First-principles data

According to HSE, Ca3 Mg3 O12 Te2 [R3] has a theoretical Eg of 4.88 eV.

According to r²SCAN, C2 Cd3 O6 [R-3c] has a formation energy of -1.19 eV/atom.

According to r²SCAN, As1 O5 V1(110) [Cc] (remark: may be polar) has a surface energy of 0.76 J m⁻².

According to r²SCAN, Cd1 Hf1 Mg1 S4 [Imma] has an electronic contribution to the dielectric constant from r2SCAN of 6.26.

According to r²SCAN, KSbO3-type La3Ir3O11 has a ρ_calc of 9.05 g/cc, an energy relative to the most stable decomposition products of -14 meV per atom, an E_coh of 5.99 eV/atom and a density of states at the Fermi energy of 0.19 per eV per atom.

According to r²SCAN, In1 S3 Zr2 [P-6m2] has a mean atomic volume of 20.7 Å^3/atom.

At the r²SCAN level, Sb1 Si2 Te1 Zr2 [P2_1/m] shows a mean atomic volume of 20.8 Å^3/atom.

At the r²SCAN level, Cr1 N33 O15 Ti1 Zr30 [P1] shows a modulus of rigidity of 93 GPa and a Young modulus of 241 GPa.

At the r²SCAN level, Cu6 S2 Se1 [Fd-3m] shows a ρ_calc of 6.33 g/cc, an energy relative to the most stable decomposition products of 160 meV per atom and an E_coh of 3.57 eV/atom.

Experimentally, CdSe (P63mc) has a band gap of 1.7 eV (bulk). According to HSE, wurtzite CdSe [P63mc] has a theoretical Eg of 1.58 eV.

At the r2SCANh level, Ga11 Ge2 In12 P23 [Pm] shows a theoretical Eg of 0.62 eV.

At the r²SCAN level, LiCu2PS4 [Pmn21] shows a ρ_calc of 3.21 g/cc, an energy relative to the most stable decomposition products of 112 meV per atom and an E_coh of 3.57 eV/atom.

According to r2SCAN0, Ca7 F48 Ge1 Te8 [R3m] has a ρ_calc of 3.22 g/cc and an energy relative to the most stable decomposition products of 116 meV per atom.

According to r2SCAN+U, Mg10 Ni3 O16(100) [C2/m] (spin polarisation off) has a surface energy of 1.99 J m⁻².

According to r²SCAN, Au2 Mo3 N2 [P6_3/mmc] has a mean atomic volume of 12.9 Å^3/atom.

According to r²SCAN, B1 Co1 Zn1(170) [Cmcm] has a surface energy of 1.50 J m⁻².